Simulation summary

## ScAl2Si (I4/mmm, #139)
HISS+SOC results
volume: 17 Å³/atom

## SrZnSi (P63/mmc, #194), in the unit cell of BaZnSi
DFT-PBEsol results
lowest optical phonon at the zone centre (negative if imaginary): 66.67 cm⁻¹